Calculated properties

HSE06 run on orthorhombic La2RhSn4 (010) surface in Amm2, orthorhombic, 9.2 Å thin film (remark: doubtful: it includes the strain energy of another functional's geometry) finished: surface formation energy = 1.05 J/m^2
MACE-MPA-0 (machine-learned potential) run on WCrB in Pnma, (100) surface, 8.8 Å film finished: surface formation energy = 3.37 J/m^2
HSE06 run on orthorhombic Ni3CuAl2 (100) surface in Cmmm, orthorhombic, 6.9 Å thin film (remark: doubtful: it includes the strain energy of another functional's geometry) finished: surface formation energy = 2.15 J/m^2
HSE06 run on monoclinic Zr2RhAu6 (010) surface in C2/m, monoclinic, 5.8 Å thin film (remark: doubtful: it includes the strain energy of another functional's geometry) finished: surface formation energy = 1.57 J/m^2
AM05 run on La3In2Ge in P-3m1, (10-10) surface, 9.3 Å film (remark: doubtful: it includes the strain energy of another functional's geometry) finished: surface formation energy = 0.97 J/m^2
PET-OMat-S (machine-learned potential) run on orthorhombic Ag2CuZn3 (010) surface in Cmmm, orthorhombic, 12.6 Å thin film finished: surface formation energy = 0.92 J/m^2
r²SCAN+SOC run on tetragonal ZrCuGeAs (100) surface in P4/nmm, tetragonal, 7.4 Å thin film (remark: doubtful: it includes the strain energy of another functional's geometry) finished: surface formation energy = 1.55 J/m^2
r2SCAN run on trigonal InGaPSb (11-20) surface in P3m1, trigonal, 8.4 Å thin film finished: surface formation energy = 0.23 J/m^2